We ran LAK on r2SCAN geometries on an In atom (bonded to 5 O; 3.55 Å from the defect) at interstitial H (charge -1; as H on metal; nearest metals In at 1.8 Å, In at 1.8 Å, In at 3.2 Å, In at 3.5 Å and In at 3.6 Å) in a-InZnO (In:Zn = 2:1) (remark: such values missed their lab check, which had only other elements; a learned potential made the glass; usually not the lowest form at this charge; includes a lasting rearrangement of the glass) and found that its ¹¹⁵In quadrupole coupling C_Q (eQV_zz/h) is 104 MHz.